DFT results

Task: estimate the binary-encounter-Bethe (BEB) theory on Hartree-Fock orbitals with an ωB97M-V threshold result for gaseous TeI2 (name: tellurium diiodide) (remark: not checked against measurements).
Answer: electron-impact ionization rate coefficient (Maxwellian electrons, kT = 2 eV) 1.1e-15 m³/s, electron-impact ionization rate coefficient (Maxwellian electrons, kT = 3 eV) 7e-15 m³/s, electron-impact ionization rate coefficient (Maxwellian electrons, kT = 5 eV) 3.6e-14 m³/s and electron-impact ionization rate coefficient (Maxwellian electrons, kT = 10 eV) 1.5e-13 m³/s